First-principles data

Crystal & Symmetry & System & Theory & Remark & Result \\
\hline
Ca7In3O2 & Cmmm & (110) surface, top layer Ca, then CaO, Ca and In and, on the other side, top layer CaO, then Ca and In & r2SCAN & - & mean surface excess energy per unit area 0.85 J/m2; directionally averaged mean tensile surface stress f 0.9 N/m \\
α-MoSi2 & I4/mmm & Se at infinite dilution & r2SCAN & it replaces Si; with a chemical potential of -0.55 eV for the replaced atom & E_sol relative to the pure solute element 1.64 eV \\
Ba2FeSbS5 & Pnma & (011) surface, top layer BaS, then SbS2 & r2SCAN+rVV10 & - & magnetization integrated within the sphere around each topmost Fe atom 3.48 Bohr magnetons \\
Cs2HgO2 & I4/mmm & (001) surface, top layer Cs, then O & r2SCAN+rVV10 & - & mean tensile surface stress (τ11 + τ22)/2 0.8 N/m \\
C8H24Cl4N2Pb & Cmc2_1 & (100) surface, top layer H, then 2 H, C and C & r2SCAN+rVV10 & - & energy per unit area to cleave the crystal 10.6 meV Å⁻²; mean tensile surface stress (τ11 + τ22)/2 0.0 N/m \\
LaMnCoSi2 & I-4m2 & (101) surface, top layer La, then Co & r2SCAN & - & electron work function 1.95 eV \\
Ba2SrSnSe4 & P2/m & (111) surface, top layer Ba2SrSnSe4, then Ba2SrSnSe4, from the bulk band edges & r2SCAN+rVV10 & - & EA 2.15 eV \\
Sc6WO12 & R-3 & Sc vacancy (V_Sc) diffusion, ion charge: 3, path: the easiest & HSE06 on a learned potential's paths & - & migration energy 2.21 eV \\
tetragonal As2O5 & - & (100) surface, top layer 2 O, then As, from the bulk band edges & r2SCAN & - & EA 7.31 eV \\
ScFe2Si2 & Pbcm & (110) surface, top layer Si, then Fe, from the bulk band edges & r2SCAN & - & EA 3.53 eV \\
Mn5Ga2B2 & Cmce & (001) surface, top layer half a plane of MnGa2, then B & r2SCAN & - & electron work function 4.20 eV \\
Mg0.375Zn0.625GeP2 & I-42d & randomly substituted solid solution & HSE06 & - & Ec(k) − E_VBM at zone-boundary k = (0.5, 0.5, 0) 2.16 eV \\
C54 TiSi2 & - & migration of the B_Si–V_Si pair & r2SCAN & - & ΔEm ([1 1 0] direction) 0.91 eV; upper limit of the migration energy for three-dimensional diffusion 1.02 eV \\
TbMn4Al8 & I4/mmm & (101) surface, top layer half a plane of Al, then Al and Mn2Al2 and, on the other side, top layer half a plane of Al, then TbMn2Al2 & r2SCAN & - & mean surface excess energy per unit area 1.62 J/m2; directionally averaged mean tensile surface stress f 0.2 N/m \\
BaPd3Cu2 & P6/mmm & (0001) surface, top layer half a plane of BaCu2, then 3 Pd & r2SCAN & - & mean tensile surface stress (τ11 + τ22)/2 1.2 N/m \\
Ba4TeSe2S & Imma & (110) surface, top layer Ba4TeSe2S, then Ba4TeSe2S & r2SCAN+rVV10 & - & outward relaxation of surface Te atoms relative to the slab center 0.23 angstrom; outward relaxation of surface S atoms relative to the slab center -0.21 angstrom \\